First-principles data

We ran r²SCAN+U on the (010) face of AlVW2O8 in P2/c, no. 13 (terminated by 4 O over AlV) and found that its specific surface energy is 1.2 J/m². We ran r2SCAN on the (111) face of Nb3Te in Pm-3n, no. 223 (terminated by half a layer of Te over 3 Nb) and found that its specific surface energy is 1.9 J/m². When the (11-22) surface of SrAgGa in P-6m2 (ending in half a plane of SrAgGa over SrAgGa) is calculated with r2SCAN, the specific surface energy is 0.7 J/m². When the (100) face of Ti3P-type La3Ge (terminated by La over Ge) is calculated with r2SCAN, the specific surface energy is 0.8 J/m². When the (011) surface of C8H6Br2CdN4 in Cmcm (ending in 2 H over 4 H) is calculated with r²SCAN+rVV10, the specific surface energy is 0.2 J/m². We ran r²SCAN+rVV10 on the (001) face of BaLaAgS3 in Cmcm, no. 63 (terminated by half a layer of BaAgS over S) and found that its specific surface energy is 0.8 J/m². When the (10-10) surface of NdZnSn in P63/mmc (ending in half a plane of Nd over ZnSn) is calculated with r2SCAN, the specific surface energy is 1.4 J/m². We ran r2SCAN on the (01-12) surface of Ag3PdF8 in R-3m (ending in half a plane of Ag over F) and found that its specific surface energy is 0.5 J/m². When the (110) face of PdAu4 in C2/m, no. 12 (terminated by Au over Au and Pd) is calculated with r2SCAN, the specific surface energy is 1.3 J/m². When the (001) face of Cu2Si in Immm, no. 71 (terminated by half a layer of Si over Cu) is calculated with r2SCAN, the specific surface energy is 1.3 J/m². We ran r2SCAN on the (011) face of Ba2Bi2O5 in P2_1/c, no. 14 (terminated by Bi over O) and found that its specific surface energy is 0.5 J/m². When the (0001) surface of Pt2Si3 in P63/mmc (ending in half a plane of Si over Pt) is calculated with r2SCAN, the specific surface energy is 1.3 J/m².